Relaxed structures from a DFT study of the gas-phase reaction Ru(C2H5)Cp(CO)2 + Si(CH3)(OSiH3)3 → Ru(CH3)Cp(CO)2 + Si(OSiH3)3(CH2CH3); second reactant: a molecular model of a methyl, surface modeled: a low-k organosilicate

They can include metastable forms and fragments. Learned potentials proposed many of the starting structures.

The reactants' complex (10 C, 22 H, 5 O, 1 Ru and 4 Si atoms, singlet), relaxed in ωB97X-D3(BJ):
42
pbc="F F F"
Ru -2.186 -1.061 -0.176
C -0.557 -1.909 -1.254
H -0.587 -1.633 -2.32
H 0.35 -1.437 -0.845
C -0.449 -3.429 -1.141
H -0.381 -3.765 -0.093
H -1.322 -3.934 -1.584
H 0.448 -3.809 -1.663
C -1.126 -1.685 1.723
H -0.165 -2.195 1.696
C -1.309 -0.276 1.744
H -0.519 0.471 1.767
C -2.726 -0.021 1.752
H -3.196 0.961 1.782
C -3.399 -1.268 1.714
H -4.478 -1.415 1.714
C -2.404 -2.31 1.679
H -2.596 -3.382 1.672
C -3.303 -1.936 -1.382
O -3.996 -2.492 -2.108
C -2.047 0.418 -1.294
O -1.959 1.345 -1.968
C 1.566 1.228 -2.171
H 2.54 0.897 -2.564
H 1.262 2.131 -2.723
H 0.826 0.44 -2.367
Si 1.678 1.591 -0.369
O 1.977 0.252 0.518
Si 2.89 -1.107 0.434
H 2.184 -2.2 1.147
H 4.203 -0.869 1.084
H 3.108 -1.5 -0.982
O 2.877 2.672 -0.114
Si 3.694 3.209 1.207
H 4.678 2.187 1.647
H 4.404 4.457 0.837
H 2.749 3.483 2.321
O 0.288 2.205 0.221
Si -0.559 3.606 0.127
H -1.945 3.332 0.579
H -0.57 4.122 -1.264
H 0.056 4.624 1.018

The reactants' complex (10 C, 22 H, 5 O, 1 Ru and 4 Si atoms, singlet), relaxed in ωB97X-D3(BJ):
42
pbc="F F F"
Ru -1.957 -0.079 -1.437
C -0.202 -1.015 -2.205
H 0.423 -0.299 -2.764
H 0.399 -1.309 -1.331
C -0.483 -2.228 -3.089
H -1.037 -1.953 -4.001
H 0.456 -2.715 -3.414
H -1.081 -2.994 -2.569
C -3.391 -1.763 -1.04
H -3.724 -2.47 -1.798
C -2.276 -1.928 -0.171
H -1.575 -2.761 -0.192
C -2.197 -0.797 0.687
H -1.458 -0.627 1.468
C -3.306 0.067 0.371
H -3.537 1.011 0.862
C -4.039 -0.526 -0.685
H -4.936 -0.12 -1.15
C -2.345 0.381 -3.198
O -2.599 0.65 -4.284
C -0.931 1.457 -1.22
O -0.309 2.411 -1.073
C 1.494 -1.867 1.533
H 0.616 -2.117 0.919
H 1.337 -2.265 2.547
H 2.371 -2.368 1.095
Si 1.751 -0.046 1.577
O 3.099 0.311 2.43
Si 3.746 1.585 3.232
H 4.851 1.093 4.088
H 2.708 2.231 4.079
H 4.266 2.585 2.264
O 1.911 0.552 0.074
Si 2.878 1.547 -0.803
H 2.487 1.445 -2.228
H 2.738 2.948 -0.336
H 4.296 1.128 -0.646
O 0.466 0.669 2.295
Si -0.094 2.202 2.482
H -0.24 2.49 3.93
H -1.422 2.314 1.83
H 0.85 3.173 1.872
